rhombohedral bismuth ferrite, neutral V_Bi defect, 30-atom simulation cell / PBEsol / net spin moment of the cell 0.998 μB / largest spin moment on one atom 3.588 μB
indium gallium nitride (In2GaN3) (P3m1), Cd_In defect (site 1 of 4), 25% Cd substitution / PBE+D3(BJ) (remark: doubtful) / net spin moment of the cell 0.002 μB / largest spin moment on one atom 0.001 μB
Sn2SSe3 (P3m1), P_S defect, sublattice concentration 1/4 / LDA (remark: doubtful) / net spin moment of the cell 0.003 μB / largest spin moment on one atom 0.000 μB
In2PN (P-4m2), neutral V_P defect, 32-atom simulation cell / r2SCAN (remark: doubtful) / net spin moment of the cell 0.928 μB
tungsten ditelluride (WTe2), neutral V_W defect in a sheet, 36-atom simulation cell / PBE / net spin moment of the cell 2 μB / largest spin moment on one atom 0.108 μB
NaIO2F2 (Cmcm), Cd_Na defect, sublattice concentration 1/4 / LAK (remark: doubtful: a missing or small moment may come from starting with too little spin, or none) / net spin moment of the cell 0.002 μB / largest spin moment on one atom 0.002 μB
HZO (HfZrO4) (I41/a), Cu_Zr defect, sublattice concentration 1/4 / PBEsol / net spin moment of the cell 1 μB / largest spin moment on one atom 0.334 μB
WMoO6 (P4/n), N substituting for O (next to 1 Mo), 8.33% N / PBEsol / net spin moment of the cell 0.997 μB / largest spin moment on one atom 0.308 μB